DFT results

Within HISS, an O vacancy with added NH near the interface of amorphous SiO2 on amorphous InGaZnO4 (1.3 Å into the amorphous InGaZnO4 from interface 1) (remark: one site in one model; a metastable level in HSE06; the passivant doesn't stay bonded at the defect; includes a wider rearrangement of the stack; the same calculation in HSE06 missed its lab check) is found to have an E(+3/+2) − E<sub>V</sub>, with E<sub>V</sub> of amorphous InGaZnO<sub>4</sub> of 1.70 eV and an E(+2/+1) − E<sub>V</sub>, with E<sub>V</sub> of amorphous InGaZnO<sub>4</sub> of 1.70 eV.